At the Boltzmann equation in r²SCAN, with Na's mass set to 2 level, Al5NaO12Ti2 (Pbam) (temperature: 300, mass of: Na, mass: 2.0) shows a mean lattice thermal conductivity at 300 K by the Boltzmann equation in r2SCAN, with one element's mass changed of 12.07 W/(m K), a lattice thermal conductivity in its best direction at 300 K by the Boltzmann equation in r2SCAN, with one element's mass changed of 23.54 W/(m K), a lattice thermal conductivity in its worst direction at 300 K by the Boltzmann equation in r2SCAN, with one element's mass changed of 5.45 W/(m K), a ratio of the best direction's lattice thermal conductivity to the worst's at 300 K by the Boltzmann equation in r2SCAN, with one element's mass changed of 4.32, a mean lattice thermal conductivity with one isotope of each element at 300 K by the Boltzmann equation in r2SCAN, with one element's mass changed of 12.17 W/(m K) and a mean width of the phonons, as a share of their frequency, at 300 K by the Boltzmann equation in r2SCAN, with one element's mass changed of 1.58 %.

According to Boltzmann equation in r²SCAN, with Ag's mass set to 6.9, AgGaTe2 (I-42d) (temperature: 300, mass of: Ag, mass: 6.9) has a mean lattice thermal conductivity at 300 K by the Boltzmann equation in r2SCAN, with one element's mass changed of 4.08 W/(m K), a lattice thermal conductivity in its best direction at 300 K by the Boltzmann equation in r2SCAN, with one element's mass changed of 4.17 W/(m K), a lattice thermal conductivity in its worst direction at 300 K by the Boltzmann equation in r2SCAN, with one element's mass changed of 3.89 W/(m K), a ratio of the best direction's lattice thermal conductivity to the worst's at 300 K by the Boltzmann equation in r2SCAN, with one element's mass changed of 1.07, a mean lattice thermal conductivity with one isotope of each element at 300 K by the Boltzmann equation in r2SCAN, with one element's mass changed of 4.14 W/(m K) and a mean width of the phonons, as a share of their frequency, at 300 K by the Boltzmann equation in r2SCAN, with one element's mass changed of 2.72 %.

According to Boltzmann equation in r²SCAN+rVV10, with Mg's mass set to 112.4, zincblende MgSe (temperature: 300, mass of: Mg, mass: 112.4) has a mean lattice thermal conductivity at 300 K by the Boltzmann equation in r2SCAN, with one element's mass changed of 13.80 W/(m K), a lattice thermal conductivity in its best direction at 300 K by the Boltzmann equation in r2SCAN, with one element's mass changed of 13.80 W/(m K), a lattice thermal conductivity in its worst direction at 300 K by the Boltzmann equation in r2SCAN, with one element's mass changed of 13.80 W/(m K), a ratio of the best direction's lattice thermal conductivity to the worst's at 300 K by the Boltzmann equation in r2SCAN, with one element's mass changed of 1.00, a mean lattice thermal conductivity with one isotope of each element at 300 K by the Boltzmann equation in r2SCAN, with one element's mass changed of 14.70 W/(m K) and a mean width of the phonons, as a share of their frequency, at 300 K by the Boltzmann equation in r2SCAN, with one element's mass changed of 1.30 %.

According to Boltzmann equation in r²SCAN+rVV10, with Ag's mass set to 63.5, Ag2GaInTe4 (I-4) (temperature: 300, mass of: Ag, mass: 63.5) has a mean lattice thermal conductivity at 300 K by the Boltzmann equation in r2SCAN, with one element's mass changed of 1.84 W/(m K), a lattice thermal conductivity in its best direction at 300 K by the Boltzmann equation in r2SCAN, with one element's mass changed of 1.89 W/(m K), a lattice thermal conductivity in its worst direction at 300 K by the Boltzmann equation in r2SCAN, with one element's mass changed of 1.74 W/(m K), a ratio of the best direction's lattice thermal conductivity to the worst's at 300 K by the Boltzmann equation in r2SCAN, with one element's mass changed of 1.09, a mean lattice thermal conductivity with one isotope of each element at 300 K by the Boltzmann equation in r2SCAN, with one element's mass changed of 1.85 W/(m K) and a mean width of the phonons, as a share of their frequency, at 300 K by the Boltzmann equation in r2SCAN, with one element's mass changed of 3.49 %.

At the Boltzmann equation in r²SCAN, with Te's mass set to 32 level, ZnInAsTe (R3m) (temperature: 300, mass of: Te, mass: 32.0) shows a mean lattice thermal conductivity at 300 K by the Boltzmann equation in r2SCAN, with one element's mass changed of 16.62 W/(m K), a lattice thermal conductivity in its best direction at 300 K by the Boltzmann equation in r2SCAN, with one element's mass changed of 17.28 W/(m K), a lattice thermal conductivity in its worst direction at 300 K by the Boltzmann equation in r2SCAN, with one element's mass changed of 15.30 W/(m K), a ratio of the best direction's lattice thermal conductivity to the worst's at 300 K by the Boltzmann equation in r2SCAN, with one element's mass changed of 1.13, a mean lattice thermal conductivity with one isotope of each element at 300 K by the Boltzmann equation in r2SCAN, with one element's mass changed of 16.87 W/(m K) and a mean width of the phonons, as a share of their frequency, at 300 K by the Boltzmann equation in r2SCAN, with one element's mass changed of 1.27 %.

According to Boltzmann equation in r²SCAN, with Ni's mass set to 106.4, Ca4NiO6 (R-3c) (temperature: 300, mass of: Ni, mass: 106.4) has a mean lattice thermal conductivity at 300 K by the Boltzmann equation in r2SCAN, with one element's mass changed of 5.03 W/(m K), a lattice thermal conductivity in its best direction at 300 K by the Boltzmann equation in r2SCAN, with one element's mass changed of 5.65 W/(m K), a lattice thermal conductivity in its worst direction at 300 K by the Boltzmann equation in r2SCAN, with one element's mass changed of 4.71 W/(m K), a ratio of the best direction's lattice thermal conductivity to the worst's at 300 K by the Boltzmann equation in r2SCAN, with one element's mass changed of 1.20, a mean lattice thermal conductivity with one isotope of each element at 300 K by the Boltzmann equation in r2SCAN, with one element's mass changed of 5.07 W/(m K) and a mean width of the phonons, as a share of their frequency, at 300 K by the Boltzmann equation in r2SCAN, with one element's mass changed of 1.61 %.

At the Boltzmann equation in r²SCAN+rVV10, with Mg's mass set to 112.4 level, ordered Mg0.75Cd0.25Se (P-43m) (temperature: 300, grain: 20, mass of: Mg, mass: 112.4) shows a mean lattice thermal conductivity at 300 K by the Boltzmann equation in r2SCAN, with one element's mass changed of 10.28 W/(m K), a lattice thermal conductivity in its best direction at 300 K by the Boltzmann equation in r2SCAN, with one element's mass changed of 10.28 W/(m K), a lattice thermal conductivity in its worst direction at 300 K by the Boltzmann equation in r2SCAN, with one element's mass changed of 10.28 W/(m K), a ratio of the best direction's lattice thermal conductivity to the worst's at 300 K by the Boltzmann equation in r2SCAN, with one element's mass changed of 1.00, a mean lattice thermal conductivity with one isotope of each element at 300 K by the Boltzmann equation in r2SCAN, with one element's mass changed of 10.68 W/(m K) and a mean width of the phonons, as a share of their frequency, at 300 K by the Boltzmann equation in r2SCAN, with one element's mass changed of 1.64 %.

According to Boltzmann equation in r²SCAN+rVV10, with Si's mass set to 72.6, orthorhombic As2Si (temperature: 300, mass of: Si, mass: 72.6) has a mean lattice thermal conductivity at 300 K by the Boltzmann equation in r2SCAN, with one element's mass changed of 14.70 W/(m K), a lattice thermal conductivity in its best direction at 300 K by the Boltzmann equation in r2SCAN, with one element's mass changed of 37.14 W/(m K), a lattice thermal conductivity in its worst direction at 300 K by the Boltzmann equation in r2SCAN, with one element's mass changed of 1.65 W/(m K), a ratio of the best direction's lattice thermal conductivity to the worst's at 300 K by the Boltzmann equation in r2SCAN, with one element's mass changed of 22.46, a mean lattice thermal conductivity with one isotope of each element at 300 K by the Boltzmann equation in r2SCAN, with one element's mass changed of 14.95 W/(m K) and a mean width of the phonons, as a share of their frequency, at 300 K by the Boltzmann equation in r2SCAN, with one element's mass changed of 0.39 %.